Computed values

According to one-shot HSE06 on r2SCAN+rVV10 orbitals and geometries, a free-standing (011) film of 8 cation layers cut from polar orthorhombic (Pca21) HfO2 (polar axis c, with 2 × (F⁻ added on the positive face and O replaced by F on the negative face) per 37 Å² cell) (remark: not checked against measurements; includes the effect of the field from its faces' net charge; it may have no barrier to the lower form; rough, as the bare film leaves this phase; only metastable) has a per-pair energy of placing charges on the bare film's surfaces by reaction with HF and elimination of H2O (negative means energetically favourable) of -1.310 eV.
According to one-shot HSE06 on r2SCAN+rVV10 orbitals and geometries, a free-standing (101) film of 12 cation layers cut from polar orthorhombic (Pca21) ZrO2 (polar axis c, 1×2 cell, with 1 × (O²⁻ added on the positive face and O²⁻ taken off on the negative face) per 74 Å² cell) (remark: not checked against measurements; rough, as the bare film leaves this phase) has an energy change relative to the bare film per pair of surface charges added (negative = favorable) of -0.990 eV.
According to LDA on r2SCAN+rVV10 geometries, a free-standing (110) film of 2 cation layers cut from tetragonal (P42/nmc) Hf0.5Zr0.5O2 (indexed on a 3.6 × 3.6 × 5.2 Å cell, Hf and Zr in alternate planes, with 2 H2O taken up on each face per 26 Å² cell) (remark: the same calculation in r2SCAN+rVV10 missed its lab check; the bare film was held to its symmetry) has a total-energy change on adsorption per H2O added to the pristine slab (negative if stabilizing) of -3.141 eV.